compound & symmetry & system & theory & remark & result \\
\hline
rhombohedral ScAl$_3$O$_6$ & No. 148 & - & r²SCAN+D3(BJ) & - & mean electronic relative permittivity 3.318; long-wavelength refractive index (mean over directions) 1.822; birefringence (extraordinary less ordinary index) -0.114 \\
tetragonal SrCo$_2$ZrO$_6$ & No. 123 & 12 GPa & PBEsol & - & lattice constant a 3.591 Å; lattice constant c 7.397 Å; density 6.837 g/cm³; mean distance to the nearest neighbour 1.955 Å \\
rhombohedral Hf$_3$Si$_3$N$_8$ & No. 146 & - & HSE06 & - & theoretical smallest direct gap 3.911 eV \\
hexagonal Hf$_3$Cu$_4$Ge$_2$ & No. 189 & +3.6% uniaxial deformation along [11$\bar{2}$0] & LDA & - & volume 14.9 Å³ per atom \\
monoclinic CoNi$_3$GeSi$_3$ & No. 6 & - & PET-OMat-S (machine-learned potential) & - & shear modulus (Hill average) 67.81 GPa; Young's modulus (Hill average) 178.8 GPa; Poisson's ratio (Hill average) 0.319; longitudinal speed of sound in a polycrystal 6.232 km/s; transverse speed of sound in a polycrystal 3.214 km/s; elastic Debye temperature 463.0 K \\
rhombohedral ordered Ga$_{0.75}$Al$_{0.25}$Sb & No. 160 & - & PBEsol & - & theoretical band gap 0.29 eV \\
orthorhombic ordered W$_{0.6}$Mo$_{0.4}$ & No. 69 & biaxially strained by -1% in the (001) plane & PET-OMat-S (machine-learned potential) & - & energy relative to the unstrained cell 4.760 meV/atom; mean in-plane stress, positive in tension -4.902 GPa \\
orthorhombic PdNiSi$_2$ & No. 31 & - & SevenNet-0 (machine-learned potential) & doubtful: it relaxed to a cell whose proportions differ from the given one's by over 8% & shear modulus (Hill average) 39.45 GPa; Young's modulus (Hill average) 108.8 GPa \\